DFT results

Compound, Symmetry, Theory, Heat of formation [eV/atom]
Ba2CeRuO6, Fm-3m, DFT-PBEsol, -2.59